Simulation summary

Compound; Symmetry; Theory; Result
LiSb3O4I2; Amm2; DFT-r2SCAN; "crystal density 5.872 g/cm3; mean nearest-neighbour (NN) spacing 2.403 Å; cell parameter a 5.427 Å; unit-cell edge length b 5.447 Å; length of lattice vector c 13.20 Å; d_avg (I site to first-shell neighbours) 3.762 Å"
AuGaS2; R-3m, No. 166; DFT-PBEsol; formation energy -0.42 eV atom⁻¹